Compound; Symmetry; Method; Remark; Result
orthorhombic Nb₃CuAu₂Zn₆; Cmmm, #65; HSE06; without LO-TO splitting; highest optical phonon frequency at Γ 235 1/cm
tetragonal Zr₂Ni₂AlSb; I4̄2d, #122; HSE06; -; calculated smallest direct gap 0.752 eV
tetragonal Fe₂Ni₃; I4/mmm, #139; MACE-MPA-0 (machine-learned potential); -; lowest optical-branch frequency at the BZ center (negative for an imaginary mode) 109.8 1/cm
Cs3SO4F; P-43m; HSE06; without LO-TO splitting; highest optical phonon frequency at Γ 1108 1/cm
triclinic AgInP₂Se₅S; P1, #1; evGW0@r2SCAN; -; calculated VBM–CBM gap 1.89 eV
Ta3ZrC4; Pmmm; r²SCAN; -; density of states within about 0.2 eV of the Fermi energy 0.309 states/eV per atom
Mo2TaVC4; R-3m; PBEsol; without LO-TO splitting; highest optical phonon frequency at Γ 698 1/cm
tetragonal NbPd; P4/nmm, #129; PBEsol+SOC; -; lowest optical-branch frequency at the BZ center (negative for an imaginary mode) 136.1 1/cm